Simulation summary

[r2SCAN+rVV10] α-cristobalite SiO2(101) with 4.9 single silanols per nm², band of the umbrella of CH3 bonded to Al (4 modes per cell) at the reacting site after the step O-SiMe3* + Al2Me6 → O-Al2Me5* + SiMe4 (earlier: SiMe3(NMe2) binds at O-H and loses NMe2 as HNMe2), 1.6 nm² cell (remark: not checked against measurements; the product may have lower forms): infrared intensity (per cell, field normal to the surface) = 31 km/mol